DFT results

crystal & space group & functional & remark & HgPo–HgTe mixing energy (Fm-3m endmembers as reference) [meV per atom] \\
\hline
Hg2PoTe & P4/mmm & SCAN & doubtful: it includes the strain energy of another functional's geometry & 4.804 \\